Simulation summary

3R beta-CCuNS / PBEsol / c33 235.0 GPa / c44 9.16 GPa / Poisson's ratio ν_H in the Hill approximation 0.360 / longitudinal wave velocity of the polycrystalline aggregate 5.123 km/s / v_t (polycrystal) 2.396 km/s / θ_D from elastic constants 314.5 K
Pt-Ag compound Pt8Ag (#139) / PBEsol / c33 337.8 GPa / c44 94.40 GPa / Poisson's ratio ν_H in the Hill approximation 0.371 / longitudinal wave velocity of the polycrystalline aggregate 4.249 km/s / v_t (polycrystal) 1.926 km/s / θ_D from elastic constants 261.2 K
Hf4PbGe (I422) / PBEsol / c33 232.9 GPa / c44 90.27 GPa / Poisson's ratio ν_H in the Hill approximation 0.254 / longitudinal wave velocity of the polycrystalline aggregate 4.140 km/s / v_t (polycrystal) 2.378 km/s / θ_D from elastic constants 286.6 K
Ca-La-Li compound CaLa2Li3 (#123) / PBEsol / c33 29.07 GPa / c44 19.37 GPa / Poisson's ratio ν_H in the Hill approximation 0.255 / longitudinal wave velocity of the polycrystalline aggregate 3.377 km/s / v_t (polycrystal) 1.936 km/s / θ_D from elastic constants 209.7 K
O2Sc2Te (#164) / r2SCAN / c33 220.8 GPa / c44 78.29 GPa / Poisson's ratio ν_H in the Hill approximation 0.264 / longitudinal wave velocity of the polycrystalline aggregate 6.318 km/s / v_t (polycrystal) 3.579 km/s / θ_D from elastic constants 470.3 K
LaNi2Ge (lanthanum nickel germanide) (#166) / PBEsol / c33 138.6 GPa / c44 15.42 GPa / isotropically averaged Drude plasma energy 4.867 eV / in-plane Drude plasma frequency 5.499 eV / ω_p ∥ c 3.255 eV / ρ_0λ averaged over transport directions 11.20 10⁻¹⁶ Ω m²
Ti-Mn compound Ti4Mn (#87) / PBEsol / c33 269.9 GPa / c44 38.82 GPa / Poisson's ratio ν_H in the Hill approximation 0.334 / longitudinal wave velocity of the polycrystalline aggregate 6.078 km/s / v_t (polycrystal) 3.035 km/s / θ_D from elastic constants 410.4 K
In-La-Zn-Al compound InLa2Zn3Al4 (#115) / PBEsol / c33 125.9 GPa / c44 62.96 GPa / Poisson's ratio ν_H in the Hill approximation 0.230 / longitudinal wave velocity of the polycrystalline aggregate 5.018 km/s / v_t (polycrystal) 2.970 km/s / θ_D from elastic constants 359.6 K
Sr-Ca-La-Pt compound SrCaLa2Pt (#123) / PBEsol / c33 58.54 GPa / c44 13.49 GPa / isotropically averaged Drude plasma energy 2.855 eV / in-plane Drude plasma frequency 2.966 eV / ω_p ∥ c 2.618 eV / ρ_0λ averaged over transport directions 21.41 10⁻¹⁶ Ω m²
KBiF4 (potassium bismuth fluoride) (#123) / PBEsol / c33 82.82 GPa / c44 21.04 GPa / Poisson's ratio ν_H in the Hill approximation 0.297 / longitudinal wave velocity of the polycrystalline aggregate 4.224 km/s / v_t (polycrystal) 2.270 km/s / θ_D from elastic constants 297.8 K
LiNaGeF6 (P312) / PBEsol / c33 43.44 GPa / c44 16.83 GPa / Poisson's ratio ν_H in the Hill approximation 0.266 / longitudinal wave velocity of the polycrystalline aggregate 4.240 km/s / v_t (polycrystal) 2.394 km/s / θ_D from elastic constants 344.4 K
La5YIn2N2 (lanthanum yttrium indium nitride) (#139) / PBEsol / c33 142.2 GPa / c44 46.78 GPa / Poisson's ratio ν_H in the Hill approximation 0.238 / longitudinal wave velocity of the polycrystalline aggregate 4.484 km/s / v_t (polycrystal) 2.629 km/s / θ_D from elastic constants 295.7 K
Sc2CdSi2 (P4/mbm) / PBEsol / c33 147.8 GPa / c44 92.47 GPa / Poisson's ratio ν_H in the Hill approximation 0.226 / longitudinal wave velocity of the polycrystalline aggregate 6.247 km/s / v_t (polycrystal) 3.715 km/s / θ_D from elastic constants 467.8 K
AlAs3In5P3 (#156) / PBEsol / c33 120.6 GPa / c44 26.91 GPa / Poisson's ratio ν_H in the Hill approximation 0.291 / Vickers hardness (empirical model) 4.656 GPa / longitudinal wave velocity of the polycrystalline aggregate 4.611 km/s / v_t (polycrystal) 2.503 km/s
CaNi4AsP2 (P4/mmm) / PBEsol / c33 234.8 GPa / c44 75.68 GPa / Poisson's ratio ν_H in the Hill approximation 0.306 / longitudinal wave velocity of the polycrystalline aggregate 6.047 km/s / v_t (polycrystal) 3.197 km/s / θ_D from elastic constants 446.3 K
Hf-Pd-Zn compound HfPd5Zn (#123) / HSE06 / c33 169.4 GPa / c44 74.14 GPa / Poisson's ratio ν_H in the Hill approximation 0.331 / longitudinal wave velocity of the polycrystalline aggregate 4.397 km/s / v_t (polycrystal) 2.211 km/s / θ_D from elastic constants 292.0 K
Ta-V-W compound Ta2V3W (#166) / PBEsol / c33 362.9 GPa / c44 94.24 GPa / isotropically averaged Drude plasma energy 3.360 eV / in-plane Drude plasma frequency 3.138 eV / ω_p ∥ c 3.766 eV / ρ_0λ averaged over transport directions 21.95 10⁻¹⁶ Ω m²
CoIO6Sr (#149) / PBEsol / c33 130.4 GPa / c44 44.52 GPa / Poisson's ratio ν_H in the Hill approximation 0.293 / longitudinal wave velocity of the polycrystalline aggregate 5.850 km/s / v_t (polycrystal) 3.166 km/s / θ_D from elastic constants 446.0 K
CaYCo2Ge2 (calcium yttrium cobalt germanide) (#164) / HSEsol / c33 91.84 GPa / c44 47.96 GPa / Poisson's ratio ν_H in the Hill approximation 0.302 / longitudinal wave velocity of the polycrystalline aggregate 4.960 km/s / v_t (polycrystal) 2.640 km/s / θ_D from elastic constants 334.7 K
CCaNNi (#129) / PBEsol / c33 324.6 GPa / c44 74.34 GPa / Poisson's ratio ν_H in the Hill approximation 0.279 / longitudinal wave velocity of the polycrystalline aggregate 7.468 km/s / v_t (polycrystal) 4.137 km/s / θ_D from elastic constants 621.2 K
Mg5Se2Te3 (#119) / PBEsol / c33 46.13 GPa / c44 17.68 GPa / Poisson's ratio ν_H in the Hill approximation 0.359 / longitudinal wave velocity of the polycrystalline aggregate 3.956 km/s / v_t (polycrystal) 1.854 km/s / θ_D from elastic constants 199.4 K
TaW2N3 (tantalum tungsten nitride) (#123) / HSE06 / c33 784.9 GPa / c44 188.2 GPa / Poisson's ratio ν_H in the Hill approximation 0.241 / longitudinal wave velocity of the polycrystalline aggregate 6.914 km/s / v_t (polycrystal) 4.041 km/s / θ_D from elastic constants 587.5 K
Mg2LuNbO6 (magnesium lutetium niobium oxide) (#146) / PBEsol / c33 233.4 GPa / c44 78.52 GPa / Poisson's ratio ν_H in the Hill approximation 0.279 / longitudinal wave velocity of the polycrystalline aggregate 6.519 km/s / v_t (polycrystal) 3.607 km/s / θ_D from elastic constants 531.9 K
Ba2SrGa2 (P-3m1) / PBEsol / c33 31.84 GPa / c44 11.50 GPa / isotropically averaged Drude plasma energy 2.403 eV / in-plane Drude plasma frequency 2.343 eV / ω_p ∥ c 2.520 eV / ρ_0λ averaged over transport directions 28.75 10⁻¹⁶ Ω m²